Calculated properties

- amorphous HfO2 with a crystalline Al3Ta metal gate, interfacial oxygen 4.5 nm⁻²: r2SCAN (remark: a learned potential made the glass; this method failed its lab check) metal gate effective work function 3.687 eV
- amorphous Al2O3 with a crystalline W3Tl metal gate, interfacial oxygen 4.5 nm⁻²: r2SCAN (remark: a learned potential made the glass; this method failed its lab check) metal gate effective work function 4.615 eV
- Re3In on amorphous ZrO2: r2SCAN (remark: a learned potential made the glass; this method failed a lab check: effective work function on HfO₂) metal gate effective work function 4.146 eV
- crystalline W3Rh on amorphous Al2O3 with 2 O/nm² between them: r2SCAN (remark: a learned potential made the glass; this method failed its lab check) metal gate effective work function 4.322 eV
- amorphous HfO2 with a Bi3Ni metal gate: r2SCAN (remark: a learned potential made the glass; this method failed a lab check: effective work function on HfO₂) metal gate effective work function 4.444 eV
- amorphous SiO2 with an AlLu metal gate: r2SCAN (remark: a learned potential made the glass) metal gate effective work function 3.431 eV, vacuum WF of the gate electrode with the dielectric removed 3.091 eV, rigid work of separation 2.362 J m-2
- amorphous HfO2 with a Hf3La metal gate: r2SCAN (remark: a learned potential made the glass; this method failed a lab check: effective work function on HfO₂) metal gate effective work function 3.355 eV
- amorphous Al2O3 with a crystalline CuTa metal gate, interfacial oxygen 2 nm⁻²: r2SCAN (remark: a learned potential made the glass; this method failed its lab check) metal gate effective work function 4.119 eV
- amorphous HfSiO4 with a crystalline MoTc metal gate: r2SCAN (remark: a learned potential made the glass; this method failed its lab check) metal gate effective work function 4.468 eV
- AlSi on amorphous HfSiO4: r2SCAN (remark: a learned potential made the glass; this method failed a lab check: effective work function on HfO₂) metal gate effective work function 3.911 eV
- amorphous ZrO2 with a Rh metal gate: r2SCAN (remark: a learned potential made the glass; this method failed a lab check: effective work function on HfO₂) metal gate effective work function 4.763 eV
- crystalline NbZrN2 on amorphous ZrO2 with 7 O/nm² between them: r2SCAN (remark: a learned potential made the glass; this method failed its lab check) metal gate effective work function 4.549 eV
- crystalline MoNbC2 on amorphous HfO2 with 7 O/nm² between them: r2SCAN (remark: a learned potential made the glass; this method failed its lab check) metal gate effective work function 4.548 eV
- amorphous Al2O3 with a crystalline ZrN metal gate: r2SCAN (remark: a learned potential made the glass; this method failed its lab check) metal gate effective work function 3.021 eV
- amorphous ZrO2 with an Ir3Sn metal gate: r2SCAN (remark: a learned potential made the glass; this method failed a lab check: effective work function on HfO₂) metal gate effective work function 4.493 eV
- amorphous ZrO2 with a largely disordered Cr3Zr metal gate: r2SCAN (remark: a learned potential made the glass; this method failed its lab check) metal gate effective work function 3.618 eV
- amorphous HfO2 with a crystalline HfAlC2 metal gate, interfacial oxygen 4.5 nm⁻²: r2SCAN (remark: a learned potential made the glass; this method failed its lab check) metal gate effective work function 3.645 eV
- ScSn on amorphous HfSiO4: r2SCAN (remark: a learned potential made the glass; this method failed a lab check: effective work function on HfO₂) metal gate effective work function 3.765 eV
- Ti3Ga on amorphous Al2O3: r2SCAN (remark: a learned potential made the glass; this method failed a lab check: effective work function on HfO₂) metal gate effective work function 3.740 eV
- crystalline IrPt on amorphous HfO2 with 7 O/nm² between them: r2SCAN (remark: a learned potential made the glass; this method failed its lab check) metal gate effective work function 6.263 eV
- amorphous ZrO2 with a crystalline Ta metal gate, interfacial oxygen 2 nm⁻²: r2SCAN (remark: a learned potential made the glass; this method failed its lab check) metal gate effective work function 3.697 eV
- amorphous SiO2 with an InMo metal gate: r2SCAN (remark: a learned potential made the glass) metal gate effective work function 4.239 eV, vacuum WF of the gate electrode with the dielectric removed 4.222 eV, rigid work of separation 0.077 J m-2
- crystalline HfTiC2 on amorphous ZrO2 with 2 O/nm² between them: r2SCAN (remark: a learned potential made the glass; this method failed its lab check) metal gate effective work function 3.543 eV
- amorphous Al2O3 with a largely disordered Be3Mo metal gate, interfacial oxygen 2 nm⁻²: r2SCAN (remark: a learned potential made the glass; this method failed its lab check) metal gate effective work function 4.068 eV